DFT results

| crystal | symmetry | case | method | result |
|---|---|---|---|---|
| W5AuBi | P3m1, no. 156 | - | PET-MAD, harmonic, on a structure that the potential relaxed and DFT didn't | wavenumber of the lowest-lying q = 0 optical phonon computed with an ML potential (negative for an unstable mode) 5 cm⁻¹; ω_max(Γ) (MLIP, no LO-TO splitting) 179 cm⁻¹; lowest phonon frequency at cell-doubling wavevectors from a machine-learning potential (negative if imaginary) 1 cm⁻¹; wavenumber of the largest imaginary mode from a machine-learned force field (written as negative, 0 if absent) 0 cm⁻¹; highest phonon frequency from a machine-learned interatomic potential 203 cm⁻¹; ⟨ωph⟩ (ML potential) 127 cm⁻¹ |
| Y2ZrN2S2 | Pnma, no. 62 | - | PET-MAD, harmonic, on a structure that the potential relaxed and DFT didn't | wavenumber of the lowest-lying q = 0 optical phonon computed with an ML potential (negative for an unstable mode) 55 cm⁻¹; ω_max(Γ) (MLIP, no LO-TO splitting) 699 cm⁻¹; lowest phonon frequency at cell-doubling wavevectors from a machine-learning potential (negative if imaginary) 35 cm⁻¹; wavenumber of the largest imaginary mode from a machine-learned force field (written as negative, 0 if absent) 0 cm⁻¹; highest phonon frequency from a machine-learned interatomic potential 722 cm⁻¹; ⟨ωph⟩ (ML potential) 288 cm⁻¹ |
| FeP3N6 | Ibam | - | PET-OMat, harmonic, on a structure that the potential relaxed and DFT didn't | wavenumber of the lowest-lying q = 0 optical phonon computed with an ML potential (negative for an unstable mode) 108 cm⁻¹; ω_max(Γ) (MLIP, no LO-TO splitting) 1091 cm⁻¹; lowest phonon frequency at cell-doubling wavevectors from a machine-learning potential (negative if imaginary) 114 cm⁻¹; wavenumber of the largest imaginary mode from a machine-learned force field (written as negative, 0 if absent) 0 cm⁻¹; highest phonon frequency from a machine-learned interatomic potential 1091 cm⁻¹; ⟨ωph⟩ (ML potential) 572 cm⁻¹ |
| CaFeIn3O4 | R-3m, no. 166 | - | PET-OMat, harmonic, on a structure that the potential relaxed and DFT didn't | wavenumber of the lowest-lying q = 0 optical phonon computed with an ML potential (negative for an unstable mode) 47 cm⁻¹; ω_max(Γ) (MLIP, no LO-TO splitting) 495 cm⁻¹; lowest phonon frequency at cell-doubling wavevectors from a machine-learning potential (negative if imaginary) 9 cm⁻¹; wavenumber of the largest imaginary mode from a machine-learned force field (written as negative, 0 if absent) 0 cm⁻¹; highest phonon frequency from a machine-learned interatomic potential 495 cm⁻¹; ⟨ωph⟩ (ML potential) 241 cm⁻¹ |
| Ti2GeO5 | Imma, no. 74 | - | PET-MAD, harmonic, on a structure that the potential relaxed and DFT didn't | wavenumber of the lowest-lying q = 0 optical phonon computed with an ML potential (negative for an unstable mode) 14 cm⁻¹; ω_max(Γ) (MLIP, no LO-TO splitting) 766 cm⁻¹; lowest phonon frequency at cell-doubling wavevectors from a machine-learning potential (negative if imaginary) 7 cm⁻¹; wavenumber of the largest imaginary mode from a machine-learned force field (written as negative, 0 if absent) 0 cm⁻¹; highest phonon frequency from a machine-learned interatomic potential 796 cm⁻¹; ⟨ωph⟩ (ML potential) 369 cm⁻¹ |
| NbNi2As3 | P-6m2 | - | PET-MAD, harmonic, on a structure that the potential relaxed and DFT didn't | wavenumber of the lowest-lying q = 0 optical phonon computed with an ML potential (negative for an unstable mode) 109 cm⁻¹; ω_max(Γ) (MLIP, no LO-TO splitting) 253 cm⁻¹; lowest phonon frequency at cell-doubling wavevectors from a machine-learning potential (negative if imaginary) 54 cm⁻¹; wavenumber of the largest imaginary mode from a machine-learned force field (written as negative, 0 if absent) 0 cm⁻¹; highest phonon frequency from a machine-learned interatomic potential 271 cm⁻¹; ⟨ωph⟩ (ML potential) 176 cm⁻¹ |
| PtSnS2 | C2/c, no. 15 | - | PET-MAD, harmonic, on a structure that the potential relaxed and DFT didn't | wavenumber of the lowest-lying q = 0 optical phonon computed with an ML potential (negative for an unstable mode) 18 cm⁻¹; ω_max(Γ) (MLIP, no LO-TO splitting) 395 cm⁻¹; lowest phonon frequency at cell-doubling wavevectors from a machine-learning potential (negative if imaginary) -2 cm⁻¹; highest phonon frequency from a machine-learned interatomic potential 395 cm⁻¹ |
| Ti2AuGa | I4/mmm | - | PET-OMat, harmonic, on a structure that the potential relaxed and DFT didn't | wavenumber of the lowest-lying q = 0 optical phonon computed with an ML potential (negative for an unstable mode) 113 cm⁻¹; ω_max(Γ) (MLIP, no LO-TO splitting) 238 cm⁻¹; lowest phonon frequency at cell-doubling wavevectors from a machine-learning potential (negative if imaginary) 55 cm⁻¹; wavenumber of the largest imaginary mode from a machine-learned force field (written as negative, 0 if absent) 0 cm⁻¹; highest phonon frequency from a machine-learned interatomic potential 253 cm⁻¹; ⟨ωph⟩ (ML potential) 149 cm⁻¹ |
| Ba2CuSe3 | P4/nmm, no. 129 | - | PET-MAD, harmonic, on a structure that the potential relaxed and DFT didn't | wavenumber of the lowest-lying q = 0 optical phonon computed with an ML potential (negative for an unstable mode) 30 cm⁻¹; ω_max(Γ) (MLIP, no LO-TO splitting) 215 cm⁻¹; lowest phonon frequency at cell-doubling wavevectors from a machine-learning potential (negative if imaginary) 15 cm⁻¹; wavenumber of the largest imaginary mode from a machine-learned force field (written as negative, 0 if absent) 0 cm⁻¹; highest phonon frequency from a machine-learned interatomic potential 215 cm⁻¹; ⟨ωph⟩ (ML potential) 101 cm⁻¹ |
| Sn2WO7 | P2_1, no. 4 | - | PET-MAD, harmonic, on a structure that the potential relaxed and DFT didn't | wavenumber of the lowest-lying q = 0 optical phonon computed with an ML potential (negative for an unstable mode) 26 cm⁻¹; ω_max(Γ) (MLIP, no LO-TO splitting) 1006 cm⁻¹; lowest phonon frequency at cell-doubling wavevectors from a machine-learning potential (negative if imaginary) 11 cm⁻¹; wavenumber of the largest imaginary mode from a machine-learned force field (written as negative, 0 if absent) 0 cm⁻¹; highest phonon frequency from a machine-learned interatomic potential 1015 cm⁻¹; ⟨ωph⟩ (ML potential) 386 cm⁻¹ |
| AgAu2BiO | P1 | - | PET-MAD, harmonic, on a structure that the potential relaxed and DFT didn't | wavenumber of the lowest-lying q = 0 optical phonon computed with an ML potential (negative for an unstable mode) 7 cm⁻¹; ω_max(Γ) (MLIP, no LO-TO splitting) 611 cm⁻¹; lowest phonon frequency at cell-doubling wavevectors from a machine-learning potential (negative if imaginary) 3 cm⁻¹; wavenumber of the largest imaginary mode from a machine-learned force field (written as negative, 0 if absent) 0 cm⁻¹; highest phonon frequency from a machine-learned interatomic potential 621 cm⁻¹; ⟨ωph⟩ (ML potential) 143 cm⁻¹ |
| Ca2Cu2Te3 | C2/m, no. 12 | - | PET-MAD, harmonic, on a structure that the potential relaxed and DFT didn't | wavenumber of the lowest-lying q = 0 optical phonon computed with an ML potential (negative for an unstable mode) 5 cm⁻¹; lowest phonon frequency at cell-doubling wavevectors from a machine-learning potential (negative if imaginary) -27 cm⁻¹; wavenumber of the largest imaginary mode from a machine-learned force field (written as negative, 0 if absent) -27 cm⁻¹; highest phonon frequency from a machine-learned interatomic potential 244 cm⁻¹ |
| Zr2TiN4 | Pbam, no. 55 | - | PET-MAD, harmonic, on a structure that the potential relaxed and DFT didn't | wavenumber of the lowest-lying q = 0 optical phonon computed with an ML potential (negative for an unstable mode) -132 cm⁻¹; ω_max(Γ) (MLIP, no LO-TO splitting) 728 cm⁻¹; lowest phonon frequency at cell-doubling wavevectors from a machine-learning potential (negative if imaginary) -154 cm⁻¹; wavenumber of the largest imaginary mode from a machine-learned force field (written as negative, 0 if absent) -154 cm⁻¹; highest phonon frequency from a machine-learned interatomic potential 755 cm⁻¹ |
| Sr5O3 | P4/nmm, no. 129 | - | PET-OMat, harmonic, on a structure that the potential relaxed and DFT didn't | wavenumber of the lowest-lying q = 0 optical phonon computed with an ML potential (negative for an unstable mode) 8 cm⁻¹; ω_max(Γ) (MLIP, no LO-TO splitting) 405 cm⁻¹; lowest phonon frequency at cell-doubling wavevectors from a machine-learning potential (negative if imaginary) -12 cm⁻¹; wavenumber of the largest imaginary mode from a machine-learned force field (written as negative, 0 if absent) -12 cm⁻¹; highest phonon frequency from a machine-learned interatomic potential 416 cm⁻¹ |
| Fe2AlSn | P-3m1, no. 164 | - | PET-OMat, harmonic, on a structure that the potential relaxed and DFT didn't | wavenumber of the lowest-lying q = 0 optical phonon computed with an ML potential (negative for an unstable mode) 10 cm⁻¹; ω_max(Γ) (MLIP, no LO-TO splitting) 444 cm⁻¹; lowest phonon frequency at cell-doubling wavevectors from a machine-learning potential (negative if imaginary) -37 cm⁻¹; wavenumber of the largest imaginary mode from a machine-learned force field (written as negative, 0 if absent) -37 cm⁻¹; highest phonon frequency from a machine-learned interatomic potential 451 cm⁻¹ |
| Mn3InAl5 | P4/nmm, no. 129 | element: In | PET-OMat, harmonic, on a structure that the potential relaxed and DFT didn't | wavenumber of the lowest-lying q = 0 optical phonon computed with an ML potential (negative for an unstable mode) 10 cm⁻¹; ω_max(Γ) (MLIP, no LO-TO splitting) 376 cm⁻¹; lowest phonon frequency at cell-doubling wavevectors from a machine-learning potential (negative if imaginary) 2 cm⁻¹; wavenumber of the largest imaginary mode from a machine-learned force field (written as negative, 0 if absent) 0 cm⁻¹; highest phonon frequency from a machine-learned interatomic potential 404 cm⁻¹; ⟨ωph⟩ (ML potential) 224 cm⁻¹ |